DFT results

compound  system  method  remark  result
w-Al$_{0.67}$Sc$_{0.33}$N(0001) capacitor (Mo(110) electrodes, shorted, V = 0)  8 cation planes thick, ordered alloy with zigzag chains of the rarer cation, bcc Mo strained to fit the film, abrupt single-domain model, polarized from bottom to top, with one N vacancy in the outermost layer at the bottom interface, one per 83 Å², neutral cell, planes counted from the interface that the polarization points away from  r2SCAN+rVV10  not checked against measurements  layer-resolved defect-induced band shift vs. E$_F$ (cation layer 7) 0.00 eV; layer-resolved defect-induced band shift vs. E$_F$ (cation layer 8) 0.00 eV
Hf(NH)Cl$_3$(ads) → Hf(NH)Cl$_2$(ads) + Cl(ads) on HfN(100) with mixed Hf/N termination  -  harmonic transition-state theory on RPBE//rev-vdW-DF2  -  decadic logarithm of the forward rate coefficient in s⁻¹ at 200 °C 4.2; decadic logarithm of the forward rate coefficient in s⁻¹ at 300 °C 5.7; decadic logarithm of the forward rate coefficient in s⁻¹ at 400 °C 6.8; log10 of the reverse rate coefficient in s⁻¹ per surface site at 300 °C, for unit coverages of the reacting species 9.3
IrO(CH$_2$CHCHCH$_2$) adsorbate on Ir(100)  -  r2SCAN+rVV10//rev-vdW-DF2  the same calculation in rev-vdW-DF2 missed its lab check; some starts fell apart, so it may be short-lived  formation energy ΔE$_f$ with respect to solid iridium and gaseous CH$_4$, H$_2$O and H$_2$ 3.30 eV
In on Al's site near the interface of amorphous Al2O3 on amorphous InGa3Zn2O8  4.8 Å into the amorphous Al2O3 from interface 2, at a site bonded to 5 O  r2SCAN meta-GGA  one site in one model; shallow levels aren't counted  stable charge q between the valence and conduction band edges of a-InGa$_3$Zn$_2$O$_8$ 0.00 e